## ferroelectric Pca2_1 Hf0.5Zr0.5O2(001) film sandwiched between W(110) electrodes under short-circuit conditions, 8 cation planes thick, ordered alloy, bcc W strained to fit the film, abrupt single-domain model, polarization counted from cubic fluorite, with 1/2 O added for each outermost cation at its top interface, at the top electrode
r²SCAN+rVV10 results
remark: this method missed its lab check; includes any change in the interface's bonding
n-type Schottky barrier for P away from the electrode relative to P toward it: 0.31 eV
change in electron barrier height on polarisation reversal (away from the electrode minus towards it, rescaled to a thick film): 0.30 eV
eff. screening length: 0.024 angstrom

## ferroelectric Pca2_1 Hf0.5Zr0.5O2(111) film sandwiched between Ru(0001) electrodes under short-circuit conditions, 6 cation planes thick, ordered alloy, at +1% biaxial strain, hcp Ru strained to fit the film, abrupt single-domain model, polarization counted from cubic fluorite
TASK on r²SCAN+rVV10 geometries results
remark: the same calculation in r2SCAN+rVV10 missed its lab check; includes any change in the interface's bonding
n-type Schottky barrier for P away from the electrode relative to P toward it: -0.21 eV